{"formula": "amorphous InGaZnO4", "case": "O atom (bonded to 1 In, 2 Ga and 1 Zn at 1.83 to 2.45 Å), defect-free, quenched sample 7", "xc": "r²SCAN", "remark": "such values missed their lab check; a learned potential made the glass; the sign means little, as η is near 1", "¹⁷O NMR quadrupolar coupling parameter C_Q [MHz]": 4.33, "asymmetry parameter η of the electric field gradient tensor": 0.91}
{"formula": "a-InGaZnO (In:Ga:Zn = 1:2:1)", "case": "O atom (bonded to 1 In, 2 Ga and 1 Zn; 2.48 Å from the defect) at an O vacancy holding one H (charge +1; as H on metal; the missing O was bonded to 1 Ga and 3 Zn; nearest metals Zn at 1.7 Å, Zn at 1.9 Å, Zn at 2.1 Å, Ga at 2.7 Å and In at 3.5 Å)", "xc": "r²SCAN", "remark": "such values missed their lab check; a learned potential made the glass; the sign means little, as η is near 1", "¹⁷O NMR quadrupolar coupling parameter C_Q [MHz]": -2.38, "asymmetry parameter η of the electric field gradient tensor": 0.98}
{"formula": "amorphous In-Ga-Zn oxide (In:Ga:Zn = 5:1:3)", "case": "O atom (bonded to 2 In and 1 Ga; 2.89 Å from the defect) at an O vacancy holding one H (charge -1; as H on metal; the missing O was bonded to 1 Ga and 2 Zn; nearest metals In at 1.6 Å, In at 1.8 Å, Zn at 1.9 Å, Zn at 3.5 Å and In at 3.6 Å)", "xc": "LAK on r2SCAN geometries", "remark": "such values missed their lab check; a learned potential made the glass; it may ionize in a larger cell; metals trap two of the electrons, and in HSE06 such forms are almost never as stable as charge +1", "¹⁷O NMR quadrupolar coupling parameter C_Q [MHz]": -3.21}
{"formula": "amorphous In-Zn mixed oxide with a molar In-to-Zn ratio of 2:1", "case": "O atom (bonded to 2 In and 2 Zn; to 2 In and 1 Zn without the defect; 2.96 Å from the defect) at an O vacancy (charge +2; the missing O was bonded to 1 In and 3 Zn; nearest metals Zn at 2.0 Å, Zn at 2.0 Å, Zn at 2.3 Å, In at 2.7 Å and In at 3.3 Å)", "xc": "HSE06 on r2SCAN geometries", "remark": "such values missed their lab check; a learned potential made the glass", "¹⁷O NMR quadrupolar coupling parameter C_Q [MHz]": 2.74}
{"formula": "a-InGaZnO (In:Ga:Zn = 4:2:3)", "case": "O atom (bonded to 1 In and 3 Zn; 3.53 Å from the defect) at interstitial H (charge -1; as a hydroxyl; nearest metals In at 2.6 Å, In at 2.7 Å, In at 2.8 Å, In at 2.8 Å and Zn at 3.1 Å)", "xc": "HSE06 on r2SCAN geometries", "remark": "such values missed their lab check; a learned potential made the glass; it may ionize in a larger cell; metals trap two of the electrons, and in HSE06 such forms are almost never as stable as charge +1; includes a lasting rearrangement of the glass", "¹⁷O NMR quadrupolar coupling parameter C_Q [MHz]": 3.13}
{"formula": "a-InGaZnO (In:Ga:Zn = 1:3:2)", "case": "O atom (bonded to 2 Ga and 1 Zn; 3.16 Å from the defect) at an O vacancy (charge 0; the missing O was bonded to 2 In and 1 Ga; nearest metals In at 1.6 Å, Ga at 1.9 Å, In at 2.0 Å, Ga at 3.2 Å and Ga at 3.2 Å)", "xc": "LAK on r2SCAN geometries", "remark": "such values missed their lab check; a learned potential made the glass", "¹⁷O NMR quadrupolar coupling parameter C_Q [MHz]": 5.39}
{"formula": "amorphous In-Zn oxide (In:Zn = 1:3)", "case": "O atom (bonded to 1 In and 3 Zn; 3.52 Å from the defect) at an O vacancy holding one H (charge -1; as H on metal; the missing O was bonded to 1 In and 3 Zn; nearest metals In at 1.4 Å, Zn at 1.8 Å, Zn at 2.1 Å, Zn at 2.7 Å and Zn at 3.3 Å)", "xc": "LAK on r2SCAN geometries", "remark": "such values missed their lab check; a learned potential made the glass; it may ionize in a larger cell; metals trap two of the electrons, and in HSE06 such forms are almost never as stable as charge +1; the sign means little, as η is near 1", "¹⁷O NMR quadrupolar coupling parameter C_Q [MHz]": -2.12}
{"formula": "amorphous In-Ga-Zn oxide (In:Ga:Zn = 2:1:2)", "case": "O atom (bonded to 1 In and 2 Ga at 1.78 to 2.15 Å), defect-free, quenched sample 4", "xc": "HSE06 on r2SCAN geometries", "remark": "such values missed their lab check; a learned potential made the glass", "¹⁷O NMR quadrupolar coupling parameter C_Q [MHz]": 4.66}
{"formula": "a-InGaZnO (In:Ga:Zn = 2:3:1)", "case": "O atom (bonded to 3 Ga; 3.46 Å from the defect) at an O vacancy holding one H (charge +1; as H on metal; the missing O was bonded to 2 In and 1 Ga; nearest metals Ga at 1.7 Å, In at 2.1 Å, In at 3.3 Å, In at 3.5 Å and Ga at 3.6 Å)", "xc": "LAK on r2SCAN geometries", "remark": "such values missed their lab check; a learned potential made the glass", "¹⁷O NMR quadrupolar coupling parameter C_Q [MHz]": 5.18}
{"formula": "amorphous In-Ga mixed oxide with a molar In-to-Ga ratio of 3:1", "case": "O atom (bonded to 3 In and 1 Ga; to 2 In and 1 Ga without the defect; 3.60 Å from the defect) at an O vacancy holding one H (charge -1; as H on metal; the missing O was bonded to 4 In; nearest metals Ga at 1.6 Å, In at 2.2 Å, In at 2.3 Å, In at 2.6 Å and In at 3.7 Å)", "xc": "LAK on r2SCAN geometries", "remark": "such values missed their lab check; a learned potential made the glass; it may ionize in a larger cell; metals trap two of the electrons, and in HSE06 such forms are almost never as stable as charge +1", "¹⁷O NMR quadrupolar coupling parameter C_Q [MHz]": -2.08}
{"formula": "am-Ga2O3", "case": "O atom (bonded to 3 Ga; 3.33 Å from the defect) at an O vacancy holding one H (charge -1; as H on metal; the missing O was bonded to 3 Ga; nearest metals Ga at 1.8 Å, Ga at 1.9 Å, Ga at 2.4 Å, Ga at 3.3 Å and Ga at 3.6 Å)", "xc": "LAK on r2SCAN geometries", "remark": "such values missed their lab check; a learned potential made the glass; metals trap two of the electrons, and in HSE06 such forms are almost never as stable as charge +1", "¹⁷O NMR quadrupolar coupling parameter C_Q [MHz]": 5.75}
{"formula": "a-InGaZnO (In:Ga:Zn = 2:1:1)", "case": "O atom (bonded to 1 In, 1 Ga and 2 Zn; 3.74 Å from the defect) at interstitial H (charge +1; as a hydroxyl; nearest metals Ga at 2.5 Å, In at 2.7 Å, In at 3.0 Å, In at 3.3 Å and Zn at 3.5 Å)", "xc": "r²SCAN", "remark": "such values missed their lab check; a learned potential made the glass", "¹⁷O NMR quadrupolar coupling parameter C_Q [MHz]": -2.30, "asymmetry parameter η of the electric field gradient tensor": 0.37}
{"formula": "a-InGaZnO (In:Ga:Zn = 1:1:2)", "case": "O atom (bonded to 1 In, 1 Ga and 1 Zn; 2.97 Å from the defect) at an O vacancy holding one H (charge +1; as H on metal; the missing O was bonded to 1 In, 1 Ga and 2 Zn; nearest metals Zn at 2.0 Å, Zn at 2.0 Å, In at 2.2 Å, Ga at 2.5 Å and Zn at 3.4 Å)", "xc": "HSE06 on r2SCAN geometries", "remark": "such values missed their lab check; a learned potential made the glass", "¹⁷O NMR quadrupolar coupling parameter C_Q [MHz]": 6.12}
{"formula": "a-InGaZnO (In:Ga:Zn = 2:2:1)", "case": "O atom (of a hydroxyl; neighbours Ga at 1.86 Å (which has 4 O), Ga at 1.92 Å (6 O); H at 0.996 Å; 1.0 Å from the defect) at interstitial H (charge +1; as a hydroxyl; nearest metals Ga at 2.3 Å, Ga at 2.4 Å, Ga at 2.6 Å, Zn at 2.7 Å and In at 2.7 Å)", "xc": "HSE06 on r2SCAN geometries", "remark": "such values missed their lab check; a learned potential made the glass", "¹⁷O NMR quadrupolar coupling parameter C_Q [MHz]": 5.86, "asymmetry parameter η of the electric field gradient tensor": 0.61}